DFT results

HSE06 gives V_O in a monoclinic-HfO₂(001) stack between Ti₃AlC(001) electrodes (interface 1, m-HfO₂ side, 4.1 Å from the electrode's surface plane, site bonded to 4 Hf, 7.5×10¹³ /cm²) (remark: one site in one model; includes a false magnetism of the electrode) a Bader electron transfer from the defect to the electrode of -0.07 and a minimum Hf–Hf separation across the vacancy of 3.38 Å.